Computed values

Na2NBr in P-6m2
functional: PET-MAD-S 1.6 (machine-learned potential)
formation energy per atom: -0.91 eV/atom

Sr₂FeWO₆ in Fm3̄m
functional: DFT (PBE)
net spin moment: 0.40 μ_B/atom

Pb₂SnS₂Te in Immm, (001) in-plane biaxial strain of -4.5%
functional: DFT (LDA)
total energy per atom referenced to zero strain: 38.29 meV atom⁻¹
mean in-plane stress (negative in compression): -4.945 GPa

MgCdCl4, sheet
functional: DFT (PBE)
ionization potential (IP): 7.96 eV

InSe, nanosheet, in-plane strain: +1.5%, biaxial
functional: HSE06@PBE
electron affinity: 4.22 eV

Mg₂SSe in P3m1
functional: DFT (r2SCAN)
calculated electronic band gap: 3.36 eV

Fe₄RhCo₃ in P4/mmm, external pressure of 9 GPa
functional: MACE-MPA-0 (machine-learned potential)
atomic volume: 11.7 Å3/atom

La2BiAl3O9 in P-3m1
functional: WC
remark: doubtful: it includes the strain energy of another functional's geometry
formation energy per atom: -2.97 eV/atom